First-principles data

crystal  functional  Nb–H internuclear separation for the new bond in the first-listed product [Å]  Mayer bond index for the Nb-H bond formed in the first product  Hirshfeld partial charge on the Nb atom of the first product [e]  B-N bond length in the second product (bond formed by the reaction) [Å]  B–N Mayer bond order in the second product (new bond)  charge on the boron centre in the second product by Hirshfeld partitioning [e]
gas-phase metathesis reaction Nb(N(CH₃)₂)5 + BH₃ ⟶ NbH(N(CH₃)₂)4 + BH₂N(CH₃)₂  ωB97X-D3(BJ)  1.74  0.91  0.76  1.39  1.45  0.10